Simulation summary

| Formula | Case | Functional | Remark | Result |
|---|---|---|---|---|
| MoCl4* + Si* → MoCl3* + SiCl* step on Si-terminated tetragonal MoSi2(112) bearing a Si precoverage of 16.9 atoms per nm² | surface cell area 1.24 nm² | RPBE//rev-vdW-DF2 | the surface itself rearranges; the layer rearranges into a lower form than its reference; the layer has a lower arrangement that the search missed | E_a relative to separately adsorbed reactants 0.22 eV |
| reaction Ru(dmpd)2* + H* → Ru(dmpd)* + Hdmpd* on Ru(0001) | Hdmpd: 2,4-dimethyl-1,3-pentadiene, dmpd: 2,4-dimethylpentadienyl | r²SCAN+rVV10//rev-vdW-DF2 | the same calculation in rev-vdW-DF2 missed its lab check; the path may rise further; the barrier may be far too high, as the path may not begin at the reactant's lowest pose; only an estimate, as no saddle converged | E_a relative to separately adsorbed reactants 0.62 eV |
| reaction Cu(P(CH3)3)(Cp)* + O* → Cu(P(CH3)3)* + cyclo[CH(O)CHCHCHCH]* on Cu(111) | - | r²SCAN+rVV10//rev-vdW-DF2 | the same calculation in rev-vdW-DF2 missed its lab check; only an estimate, as no saddle converged | E_a relative to separately adsorbed reactants 0.61 eV |
| NiCl2* + H* → NiCl* + HCl* step on Ni/Si-terminated NiSi(010) in the b < a < c axis setting | - | r²SCAN+rVV10//rev-vdW-DF2 | the same calculation in rev-vdW-DF2 missed its lab check; the surface itself rearranges | E_a relative to separately adsorbed reactants 1.41 eV |
| step in which adsorbed CH3C(O)O and adsorbed O react to give adsorbed CH2C(O)O and adsorbed OH on Pt(111) | - | r²SCAN+rVV10//rev-vdW-DF2 | the same calculation in rev-vdW-DF2 missed its lab check | E_a relative to separately adsorbed reactants 1.92 eV |
| reaction H2* + Cl* → HCl* + H* on Si-terminated Mo3Si(110) precovered with 8.9 Cl per nm² | surface cell area 1.35 nm² | RPBE//rev-vdW-DF2 | the layer rearranges into a higher form than its reference, and a lower one may exist; the barrier may be too low, as DFT didn't follow the whole path | E_a relative to separately adsorbed reactants 1.14 eV; reverse activation barrier from the separately adsorbed products 2.19 eV |
| Langmuir–Hinshelwood step MoCl5* + Zn* → MoCl4* + ZnCl* on the (110) surface of Mo precovered with 14.3 Zn per nm² | surface cell area 1.12 nm² | optB88-vdW//rev-vdW-DF2 | the same calculation in rev-vdW-DF2 missed its lab check on clean surfaces' barriers; close to its periodic image, so may depend on the cell's size; the path may rise further; only an estimate, as no saddle converged | E_a relative to separately adsorbed reactants 0.19 eV |
| surface reaction CoH(ads) + H(ads) → Co(ads) + H2(ads) on Co(0001) | - | r²SCAN+rVV10//rev-vdW-DF2 | the same calculation in rev-vdW-DF2 missed its lab check; the saddle is only one stage's, and another may be higher; DFT didn't follow the whole path | E_a relative to separately adsorbed reactants 1.14 eV |
| the reaction Al(CH3CH(CH2)CH3)2* + CuI* → Al(CH3CH(CH2)CH3)2I* + Cu* on Al/Cu-terminated η2-CuAl(001) (axes b < c < a) | - | r²SCAN+rVV10//rev-vdW-DF2 | the same calculation in rev-vdW-DF2 missed its lab check | E_a relative to separately adsorbed reactants 0.75 eV |
| the reaction CH2C(O)CHCC* + O* → CHC(O)CHCC* + OH* on Rh(100) | - | RPBE//rev-vdW-DF2 | the barrier may be too low, as DFT didn't follow the whole path | E_a relative to separately adsorbed reactants 1.56 eV |
| reaction HfI4* + SiI3* → HfI3* + SiI4* on Si-terminated HfSi(210) (axes b < c < a) | - | optB88-vdW//rev-vdW-DF2 | the same calculation in rev-vdW-DF2 missed its lab check; an adsorbate has partly split; close to its periodic image, so may depend on the cell's size; the barrier may be too low, as DFT didn't follow the whole path; a much lower path may exist | E_a relative to separately adsorbed reactants 1.36 eV |
| reaction Zr(CH3CH(CH2)CH3)Cp2Cl* + H* → ZrCp2Cl* + CH3CH(CH3)CH3* on Al-terminated D023-ZrAl3(110) | - | optB88-vdW//rev-vdW-DF2 | the same calculation in rev-vdW-DF2 missed its lab check; the saddle is only one stage's, and another may be higher; DFT didn't follow the whole path | E_a relative to separately adsorbed reactants 1.38 eV |